Computed values

r2SCAN run on intermetallic AgCuIn4 (space group Fmmm), Pd substituting for Cu, 1 out of 4 finished: lattice constant a = 9.481 angstrom, b-axis length = 9.528 angstrom, c-axis length = 11.31 angstrom, mean dopant-site bond length (CN = 10) = 2.848 angstrom, change in average atomic volume = 0.491 %
r2SCAN run on stannite copper cadmium tin selenide, Au substituting for Cu, 1 out of 10 finished: lattice constant a = 5.876 angstrom, c-axis length = 11.51 angstrom, mean dopant-site bond length (CN = 4) = 2.602 angstrom, change in average atomic volume = 1.142 %
r2SCAN run on ScRhPtSn (space group I-4m2), Co substituting for Rh, 1 in 8 finished: lattice constant a = 4.241 angstrom, c-axis length = 7.492 angstrom, mean dopant-site bond length (CN = 12) = 2.875 angstrom, change in average atomic volume = -0.070 %
r2SCAN run on scandium cobalt antimonide Sc4CoSb (space group C2/c) finished: lattice constant a = 8.274 angstrom, b-axis length = 12.38 angstrom, c-axis length = 5.578 angstrom
r2SCAN run on aluminum selenide Al5Se8 (space group F-43m) finished: lattice constant a = 10.45 angstrom, D_calc = 4.469 g/cm^3, mean nearest-neighbour distance = 2.464 angstrom, minimum interatomic distance = 2.419 angstrom
r2SCAN run on barium ruthenium nickel oxide Ba3Ru2NiO9 (space group P-3m1), Re substituting for Ru, 1 out of 4 (remark: not the ground state) finished: lattice constant a = 5.678 angstrom, c-axis length = 6.977 angstrom, mean dopant-site bond length (CN = 6) = 1.916 angstrom, change in average atomic volume = 0.186 %
r2SCAN run on V4NiGa (space group Cmmm) finished: lattice constant a = 3.919 angstrom, b-axis length = 12.48 angstrom, c-axis length = 3.137 angstrom, D_calc = 7.188 g/cm^3, mean nearest-neighbour distance = 2.511 angstrom, minimum interatomic distance = 2.510 angstrom
r2SCAN run on P, As substituting for P in a sheet, 1 in 48 finished: lattice constant a = 3.296 angstrom, b-axis length = 4.640 angstrom, vertical height h between the lowest and highest atoms = 2.285 angstrom, mean dopant-site bond length (CN = 3) = 2.349 angstrom, areal strain based on area per atom = 0.319 %
HSE06 run on Sn11PbSi2O16 (space group Pmm2) finished: lattice constant a = 7.359 angstrom, b-axis length = 7.418 angstrom, c-axis length = 10.30 angstrom
r2SCAN run on intermetallic NbRh2Al3 (space group P4/mmm), Hg substituting for Al (8-fold site), 1 out of 12 finished: lattice constant a = 2.976 angstrom, c-axis length = 9.962 angstrom, mean dopant-site bond length (CN = 8) = 2.684 angstrom, change in average atomic volume = 2.438 %
r2SCAN run on intermetallic HfFeCoGa (space group F-43m), Sn substituting for Ga, 1 out of 8 finished: lattice constant a = 5.987 angstrom, mean dopant-site bond length (CN = 8) = 2.625 angstrom, change in average atomic volume = 1.440 %
r2SCAN run on HgGa2S2Se2 (space group C2), Al substituting for Hg, 1 out of 5 finished: lattice constant a = 7.945 angstrom, b-axis length = 10.57 angstrom, c-axis length = 5.648 angstrom, mean dopant-site bond length (CN = 4) = 2.367 angstrom, change in average atomic volume = -0.125 %
r2SCAN run on L12 TiAl3 (space group Pm-3m), Si substituting for Al, 1 in 48 finished: lattice constant a = 3.952 angstrom, mean dopant-site bond length (CN = 12) = 2.773 angstrom, change in average atomic volume = -0.298 %
r2SCAN run on TiS (titanium monosulfide) (space group P-6m2), W substituting for Ti, 1 out of 18 finished: lattice constant a = 3.265 angstrom, c-axis length = 3.201 angstrom, mean dopant-site bond length (CN = 6) = 2.475 angstrom, change in average atomic volume = -0.368 %
r2SCAN run on cadmium tin sulfide Cd3SnS4 (space group P4/mmm), P substituting for S (next to 5 Cd and 1 Sn), 1 out of 16 finished: lattice constant a = 3.916 angstrom, c-axis length = 11.04 angstrom, mean dopant-site bond length (CN = 6) = 2.698 angstrom, change in average atomic volume = -0.495 %
r2SCAN run on A15 V3Au (space group Pm-3n), In substituting for Au, 1 out of 8 finished: lattice constant a = 4.851 angstrom, mean dopant-site bond length (CN = 12) = 2.734 angstrom, change in average atomic volume = 0.670 %
r2SCAN+D3(BJ) run on sulphotsumoite (Bi3Te2S), Ru substituting for Bi (next to 3 S), 1 out of 18 finished: lattice constant a = 4.328 angstrom, c-axis length = 22.92 angstrom, mean dopant-site bond length (CN = 3) = 2.348 angstrom, change in average atomic volume = -3.465 %
r2SCAN run on Ta2NbWC4 (space group P4mm) finished: lattice constant a = 3.143 angstrom, c-axis length = 8.865 angstrom, D_calc = 13.02 g/cm^3, mean nearest-neighbour distance = 2.199 angstrom, minimum interatomic distance = 2.183 angstrom
r2SCAN run on Na3MoCl6 (space group P-31c), Nb substituting for Mo, 1 in 4 finished: lattice constant a = 6.855 angstrom, c-axis length = 12.30 angstrom, mean dopant-site bond length (CN = 6) = 2.503 angstrom, change in average atomic volume = 0.320 %
r2SCAN run on intermetallic Pt7Cu5 (space group C2/m) finished: lattice constant a = 4.655 angstrom, b-axis length = 8.128 angstrom, c-axis length = 8.962 angstrom, D_calc = 16.76 g/cm^3, mean nearest-neighbour distance = 2.658 angstrom, β (conventional cell) = 100.3 deg
r2SCAN run on intermetallic HfTa5Mo4 (space group P4/mmm) finished: lattice constant a = 3.238 angstrom, c-axis length = 16.52 angstrom, D_calc = 14.07 g/cm^3, mean nearest-neighbour distance = 2.788 angstrom, minimum interatomic distance = 2.732 angstrom
rVV10 run on 1T-vanadium disulfide finished: lattice constant a = 3.242 angstrom, c-axis length = 5.819 angstrom [measured: a = 3.22, c = 5.75 Å]
HSE06 run on LiBaSb (space group P4/nmm) finished: lattice constant a = 4.944 angstrom, c-axis length = 7.589 angstrom, D_calc = 4.764 g/cm^3, mean nearest-neighbour distance = 3.098 angstrom, Sb–neighbour distance averaged over the 4 closest atoms = 2.935 angstrom
r2SCAN run on calcium palladium indium germanide Ca3PdIn3Ge2 (space group P31m), Si substituting for Ge, 1 out of 6 finished: lattice constant a = 7.350 angstrom, c-axis length = 4.408 angstrom, mean dopant-site bond length (CN = 9) = 3.013 angstrom, change in average atomic volume = -0.310 %
r2SCAN run on Ba3ScBi2O9 (space group P-3m1), Ge substituting for Bi, 1 in 4 finished: lattice constant a = 5.901 angstrom, c-axis length = 7.257 angstrom, mean dopant-site bond length (CN = 6) = 1.961 angstrom, change in average atomic volume = -5.205 %
r2SCAN run on SnSi5C3Ge3 (space group Pmm2), P substituting for C (site 1 of 3), 1 out of 12 finished: lattice constant a = 3.587 angstrom, b-axis length = 3.604 angstrom, c-axis length = 15.41 angstrom, mean dopant-site bond length (CN = 4) = 2.415 angstrom, change in average atomic volume = 2.274 %
r2SCAN run on Ga3Al5P5Sb3 (space group Pmm2) finished: lattice constant a = 4.048 angstrom, b-axis length = 4.050 angstrom, c-axis length = 22.90 angstrom
r2SCAN run on intermetallic Nb6Zn7 (space group R-3m), Zr substituting for Nb (15-fold site), 1 out of 24 finished: lattice constant a = 5.056 angstrom, c-axis length = 27.34 angstrom, mean dopant-site bond length (CN = 15) = 3.031 angstrom, change in average atomic volume = 0.523 %
PBEsol run on SnSiTe3 (space group P-1), As substituting for Te (site 2 of 3), 1 out of 18 finished: lattice constant a = 4.139 angstrom, b-axis length = 7.664 angstrom, c-axis length = 10.37 angstrom, mean dopant-site bond length (CN = 3) = 2.708 angstrom, change in average atomic volume = -1.962 %
r2SCAN run on Fe2P2O7 (ferrous pyrophosphate) (space group C2/m) (remark: doubtful: the cells may differ in a second way, such as a distortion that only some of them made, so their differences needn't come from the stated change) finished: lattice constant a = 6.528 angstrom, b-axis length = 8.007 angstrom, c-axis length = 4.706 angstrom
r2SCAN run on Y5Mo2S12 (space group C2/m) finished: lattice constant a = 14.85 angstrom, b-axis length = 6.902 angstrom, c-axis length = 8.854 angstrom, D_calc = 3.921 g/cm^3, mean nearest-neighbour distance = 2.549 angstrom, β (conventional cell) = 107.7 deg
r2SCAN run on YTaN2 (space group P63/mmc) finished: lattice constant a = 3.172 angstrom, c-axis length = 11.07 angstrom, D_calc = 10.26 g/cm^3, mean nearest-neighbour distance = 2.269 angstrom, minimum interatomic distance = 2.242 angstrom